Computed values

amorphous HfO2 with 6.7 F per nm², surface F atom (bonded to Hf; accepting an H bond from N; 1.7 Å below the adsorbate-free surface's top heavy atom) beside intact adsorbed N2H4, coverage 0.84 per nm² / r2SCAN ΔSCF on r2SCAN+rVV10 geometries (remark: its lab check passed, but had no case like this; one small patch, and a learned potential made the glass; the surface is metastable, as it has a lower form; a bond of the surface opens) / F 1s core ionization energy (relative to the vacuum level of the surface with no adsorbate, calibrated using one experimental peak): 690.80 eV
gas-phase dissociative ionization e⁻ + CoCp(C2Me2)(CO) → CoCp(CO)⁺ + MeC≡CMe + 2 e⁻, C2Me2: 2-butyne / r2SCAN-D4//ωB97X-D3(BJ) (remark: not checked against measurements; the double hybrid and the other functionals disagree; a ground state's spin is unsure) / reaction threshold energy from thermochemistry at 0 K: 8.89 eV
cubic BN, complex of a nitrogen vacancy and boron-site beryllium, charge -1, spin 1/2, about Cs symmetry, nucleus: B with 4 N at 1.56 to 1.57 Å, 2.5 Å from the atom with the most spin / hybrid DFT (HSE06) (remark: in a test radical the isotropic part was over 25% off the all-electron value) / boron-11 hyperfine tensor eigenvalue closest to zero: 10.9 MHz / principal ¹¹B hyperfine coupling constant with the second-largest absolute value: 11.6 MHz / largest-magnitude principal value of the ¹¹B hyperfine tensor: 14.8 MHz / core-polarization contribution to the ¹¹B isotropic hyperfine coupling constant: -0.89 MHz
the aqueous cleavage of the Si-O bond of Si(OSiH3)3-OSiH3 (a cluster model of SiO2) by two HF, 3 further explicit waters, etchant at 1 mol/L, its parts already together, associative path / LC-ωPBE-D3(BJ)/SMD//B3LYP-D4 (remark: this method missed its lab check; the change with temperature is unreliable) / log10 of the reaction rate per bond in 1/s from the Eyring equation at 80 °C with the preassociated etchant complex at 1 M: 0.4
Al(CH3CH(CH2)CH3)* + H* → Al* + CH3CH(CH3)CH3* on Al/Ru-terminated RuAl(110) / harmonic transition-state theory on r2SCAN+rVV10//rev-vdW-DF2 (remark: the same calculation in rev-vdW-DF2 missed its lab check on barriers; the slab's lower magnetic state isn't used) / 200 °C forward rate constant per site at unit coverages, log10(k/s⁻¹): -6.2 / 300 °C forward rate constant per site at unit coverages, log10(k/s⁻¹): -2.8 / 400 °C forward rate constant per site at unit coverages, log10(k/s⁻¹): -0.5 / log10(k_rev/s⁻¹) at 300 °C, per site at unit coverages: 1.3
diffusion of S toward the bulk at the stepped Mo(321) surface, 1.8 S atoms/nm², from its most stable site on the surface to that 2.15 to 4.3 Å deep / r2SCAN+rVV10 on rescaled rev-vdW-DF2 geometries (remark: not checked against measurements; the saddle leads to a state with a displaced host atom) / energy barrier for the entire pathway, neglecting zero-point vibrational energy: 7.20 eV
reaction Zr(MeCp)2* → Zr(cyclo[C(CH3)CHCCHCH])(MeCp)* + H* on Al-terminated D023-ZrAl3(110) / rev-vdW-DF2 (remark: the barrier may be too low, as DFT didn't follow the whole path) / d(C–H) at the transition state for the bond being cleaved: 1.42 Å / magnitude of the imaginary frequency at the transition state in the rigid-slab approximation: 984 cm⁻¹ / Bader charge on the adsorbate in the transition state (net): -0.57 e / ZPE(TS) − ZPE(reactant state): -0.15 eV
the reaction SiHCH3* → CH3* + SiH* on Si/Ti-terminated Ti5Si3(0001) / rev-vdW-DF2 (remark: the program warned about an electronic state; the barrier may be too low, as DFT didn't follow the whole path) / d(C–Si) at the transition state for the bond being cleaved: 3.60 Å / magnitude of the imaginary frequency at the transition state in the rigid-slab approximation: 15 cm⁻¹ / Bader charge on the adsorbate in the transition state (net): -1.12 e / ZPE(TS) − ZPE(reactant state): -0.09 eV
niobium nitride Nb2N (P-31m), Ti_i migration / optB86b-vdW on r2SCAN geometries (remark: not checked against measurements) / Em in the (001) plane: 0.64 eV / activation energy for migration in three dimensions: 0.70 eV / dissolution energy of Ti at the rate-limiting saddle point (reference: bulk titanium): 6.40 eV
reaction H2* + I* → HI* + H* on Al/Cu-terminated η2-CuAl(001) (axes b < c < a) / rev-vdW-DF2 (remark: this method missed its lab check) / E_act vs. separately adsorbed reactants: 1.40 eV
hydrogen-passivated Si0.5Ge0.5(100)-2×1 surface with a single H bonded to every dimer atom, etch step (*GeH)(*Si)2Si(OH) + H2O(g) + H2O(g) → (*Si)2Si(OH)2 + *GeH2 + H2O(g) (H2O breaking the Si-Ge dimer bond, with a second H2O as the proton's relay), at the Si that starts bonded to O at 1.66, Si at 2.35, Si at 2.36 and Ge at 2.47 Å, whose 2.47 Å bond breaks, 1.22 nm² cell / HSE06-D3(BJ)//r2SCAN+rVV10 with a ωB97M-V cluster correction (remark: r2SCAN+rVV10 missed its lab check on barriers; one random arrangement of the alloy; the saddle may be that of another motion) / E_act (adsorbed reactants → TS): 0.99 eV / ETS (relative to separated reactants): 0.18 eV / reverse activation energy relative to the adsorbed products: 1.51 eV
F-for-O substitution in amorphous In-Zn oxide with 1 In to every 3 Zn, at an O site originally bonded to Zn at 1.92 Å, Zn at 2.15 Å, In at 2.17 Å, In at 2.43 Å / hybrid DFT (HSE06) (remark: a learned potential made the glass; not checked against measurements; one site in one model) / Fermi level, counted upwards from the conduction band minimum, at which the ion takes two electrons and parts into a neutral O vacancy and a distant ion (charge +1): 0.83 eV